Calculated properties

Compound	Space group	Theory	Computed lowest direct bandgap [eV]
RbLaS2	R-3m, no. 166	HSE06@PBE	3.819